Simulation summary

## Sc2O3 (space group No. 60)
Hartree-Fock results
remark: doubtful: it includes the strain energy of another functional's geometry
structural energy difference relative to the Pbca form: 21.73 meV atom⁻¹